Calculated properties

## Tl₂ScNb₆Cl₁₈ (space group R-3, #148)
r²SCAN results
thallium electric field gradient (Vzz): -2.67 ×10²¹ V/m²
ηQ(Tl): 0.00
scandium electric field gradient (Vzz): -0.23 ×10²¹ V/m²
ηQ(Sc): 0.00
magnitude of the Sc quadrupole coupling constant: 1.20 MHz
highest-frequency Sc NQR line: 0.257 MHz